We ran DFT (r2SCAN) on a neutral Pd vacancy in LaPdAg2In4 (space group R-3m) (32-atom cell, from the pure elements) and found that its defect formation energy is 1.13 eV.